DFT-PBEsol gives Mn₂CrMgB₄ in Pmmm, orthorhombic a mean density of states in a window of roughly ±0.2 eV centred on E_F of 0.447 states/eV per atom, a modulus of rigidity (Hill average) of 152.1 GPa, a Young's modulus (Voigt–Reuss–Hill average) of 362.9 GPa, a Poisson's ratio (Voigt–Reuss–Hill average) of 0.194, a polycrystalline P-wave velocity of 8.638 km/s and a polycrystalline transverse sound velocity of 5.325 km/s.
optB86b-vdW predicts that La4AsPTe2 in Pmm2 (-2% biaxial strain in the (001) plane) has a mean density of states in a window of roughly ±0.2 eV centred on E_F of 0.365 states/eV per atom.
HISS gives Sn₂CuAg₂ in I4/mmm, tetragonal a mean density of states in a window of roughly ±0.2 eV centred on E_F of 0.291 states/eV per atom.
DFT-PBEsol predicts that Na4SrCS in P-6m2 has a mean density of states in a window of roughly ±0.2 eV centred on E_F of 0.234 states/eV per atom.
DFT (r2SCAN) predicts that Sn2TeSe6 in P-31m (on the lattice of Sn2TeS6) has a mean density of states in a window of roughly ±0.2 eV centred on E_F of 0.043 states/eV per atom.
DFT (r2SCAN) gives ordered PuAs₀.₇₅P₀.₂₅ in Pm3̄m, cubic (biaxially strained by +1.5% in the (001) plane, cell otherwise fixed) (remark: doubtful: the cells may be in different spin or electronic states, so their differences needn't come from the stated change) a mean density of states in a window of roughly ±0.2 eV centred on E_F of 0.852 states/eV per atom, a spin polarization near the Fermi level of 99.32 %, a maximum site-projected spin moment of 4.770 Bohr magnetons and an elastic strain energy of -0.285 meV/atom.
N12 gives Zr₃NaO₆ in Cm, monoclinic a mean density of states in a window of roughly ±0.2 eV centred on E_F of 0.357 states/eV per atom.
DFT (LDA) predicts that LiZrPt2 in P4/mmm (on the lattice of LiNbPt2) has a mean density of states in a window of roughly ±0.2 eV centred on E_F of 0.618 states/eV per atom.
optB86b-vdW predicts that Fe₂ThSi₂ in I4/mmm, tetragonal has a mean density of states in a window of roughly ±0.2 eV centred on E_F of 0.623 states/eV per atom.
DFT (LDA) gives ReSnS₂Se₂ in C2/m, monoclinic a mean density of states in a window of roughly ±0.2 eV centred on E_F of 0.833 states/eV per atom and a spin polarization near the Fermi level of 15.28 %.
hybrid DFT (HSE06) gives GaNi₆Mg in P4/mmm, tetragonal (using the MgPt₆Ga cell parameters) a mean density of states in a window of roughly ±0.2 eV centred on E_F of 0.457 states/eV per atom, a spin polarization near the Fermi level of -40.44 % and a maximum site-projected spin moment of 0.752 Bohr magnetons.
r2SCAN+rVV10 predicts that Ti2Pd2Co2ZnAl in P-4m2 has a mean density of states in a window of roughly ±0.2 eV centred on E_F of 0.452 states/eV per atom.
rVV10+SOC predicts that VNbS₂Se₂ in P3̄m1, trigonal has a mean density of states in a window of roughly ±0.2 eV centred on E_F of 0.617 states/eV per atom, a maximum site-projected spin moment of 0.819 Bohr magnetons and a maximum absolute site-resolved orbital moment m_orb of 0.010 Bohr magnetons.
DFT-PBEsol gives GaPt₂Sc₃ in Immm, orthorhombic (biaxially strained by +1% in the (010) plane) a mean density of states in a window of roughly ±0.2 eV centred on E_F of 0.543 states/eV per atom, an elastic strain energy of 1.477 meV/atom and an average in-plane stress (tensile positive) of 1.419 GPa.
DFT-PBEsol predicts that GaPt₂PdSc₄ in R3̄m, rhombohedral (under uniaxial strain of -0.75% in the [0001] direction) has a mean density of states in a window of roughly ±0.2 eV centred on E_F of 0.613 states/eV per atom, an elastic strain energy of 0.525 meV/atom and an axial stress under uniaxial loading (tensile positive) of -1.196 GPa.
DFT-PBEsol gives AlGaPd₂Co₂Ti₂ in P4̄m2, tetragonal a mean density of states in a window of roughly ±0.2 eV centred on E_F of 0.886 states/eV per atom, a spin polarization near the Fermi level of -7.71 % and a maximum site-projected spin moment of 0.461 Bohr magnetons.
MN15-L gives InSc₂N in R3̄m, rhombohedral (under uniaxial strain of -1% in the [0001] direction) a mean density of states in a window of roughly ±0.2 eV centred on E_F of 0.476 states/eV per atom and an average electron speed at the Fermi level of 4.941 10⁵ m/s.
rev-vdW-DF2 gives BaPd2Ga in R-3m a mean density of states in a window of roughly ±0.2 eV centred on E_F of 0.478 states/eV per atom and an average electron speed at the Fermi level of 5.147 10⁵ m/s.
hybrid DFT (HSE06) gives Sn₂AgNi₃Sb in Cm, monoclinic (biaxially strained by -3% in the (100) plane) a mean density of states in a window of roughly ±0.2 eV centred on E_F of 0.322 states/eV per atom, an elastic strain energy of 14.42 meV/atom and an average in-plane stress (tensile positive) of -3.839 GPa.
r2SCAN+D3(BJ)-ATM predicts that Zr5Al2B3 in R-3m (on the lattice of Zr5Al2C3) has a mean density of states in a window of roughly ±0.2 eV centred on E_F of 0.711 states/eV per atom.
DFT (r2SCAN) predicts that GaRu₂La₂Si in P4mm, tetragonal has a mean density of states in a window of roughly ±0.2 eV centred on E_F of 0.792 states/eV per atom.
HISS gives MnCo₃Fe₄ in Pmmm, orthorhombic (using the Fe₄Pt₃Mn cell parameters) a mean density of states in a window of roughly ±0.2 eV centred on E_F of 0.226 states/eV per atom, a spin polarization near the Fermi level of 6.66 % and a maximum site-projected spin moment of 4.340 Bohr magnetons.
DFT-PBEsol predicts that Al₄Cu₂Ir in Cmmm, orthorhombic (3 GPa) has a mean density of states in a window of roughly ±0.2 eV centred on E_F of 0.241 states/eV per atom.
vdW-DF2 predicts that CdSr₂GeN in P2₁/m, monoclinic has a mean density of states in a window of roughly ±0.2 eV centred on E_F of 0.491 states/eV per atom.